[r2SCAN] MnFe2Rh [I4/mmm]: electronic density of states near the Fermi level (within about 0.2 eV) = 0.738 states/eV per atom, mean Fermi speed = 3.955 10⁵ m/s, spin polarization near EF = -45.54 %, highest spin magnetic moment among all atomic sites = 3.414 μB
[LDA] rhombohedral InGa2BAs4 [R3m]: electronic density of states near the Fermi level (within about 0.2 eV) = 0.034 states/eV per atom